Simulation summary

Within one-shot HSE06 on r2SCAN+rVV10 orbitals and geometries, a vacuum-separated HfO<sub>2</sub> (111) slab containing 5 cation planes and constructed from the non-centrosymmetric orthorhombic structure (space group Pca2_1) (P<sub>s</sub> along c, 2 × (OH⁻ on the + face, H⁺ on the − face) adsorbed per cell of area 45 Å²) (remark: not checked against measurements; sensitive to the arrangement of H; the k-mesh can miss a band edge) is found to have an E<sub>vac</sub> − E<sub>CBM</sub>(bulk) at the positive polar face of 0.15 eV and an electron affinity χ of the negatively poled surface, referenced to the bulk conduction band minimum of 0.08 eV.

Within r2SCAN+rVV10, an M-phase (P21/c) ZrO<sub>2</sub> (011) film with 8 layers of metal ions and vacuum on both sides (HF uptake: 1 per 38 Å² per face) (remark: not checked against measurements; sensitive to the arrangement of H; the k-mesh can miss a band edge) is found to have an average bulk-based EA of the two surfaces of 3.43 eV.

a vacuum-separated Hf<sub>0.5</sub>Zr<sub>0.5</sub>O<sub>2</sub> (100) slab containing 6 cation planes and constructed from the non-centrosymmetric orthorhombic structure (space group Pca2_1) (polar c axis, alternating Hf and Zr planes, 1×2 supercell, clean surfaces) was studied in one-shot HSE06 on r2SCAN+rVV10 orbitals and geometries (remark: not checked against measurements; the k-mesh can miss a band edge), where its E<sub>vac</sub> − E<sub>CBM</sub>(bulk) at the positive polar face equals 2.83 eV and its electron affinity χ of the negatively poled surface, referenced to the bulk conduction band minimum equals 3.03 eV.

Within r2SCAN+rVV10, a free-standing (001)-cut membrane of rutile-structured TiO<sub>2</sub> (P42/mnm) comprising 10 cationic layers (2×2 slab model with a 84 Å² cross section, 2 H<sub>2</sub>O added to each of its two faces) (remark: not checked against measurements; sensitive to the arrangement of H; the k-mesh can miss a band edge) is found to have an average bulk-based EA of the two surfaces of 4.84 eV.